crystal; system; method; remark; apparent activation barrier relative to the separated reactants [eV]
β-Si3N4(0001) at a coverage of 6.0 F nm⁻² plus 6.0 NH nm⁻²; "etch step (*N)SiF3 + Cl(g) → *N• + SiClF3(g) (Cl• breaking the last Si-N back bond, from the Si side; once the site has reacted with 2 HF), periodic surface cell, 1.50 nm² in area"; HSE06-D3(BJ)//r2SCAN+rVV10 with a CCSD(T) cluster correction; "this method missed its lab check on barriers; semilocal DFT tends to lower or remove radicals' barriers; without the halogen atom's spin-orbit coupling"; 0.63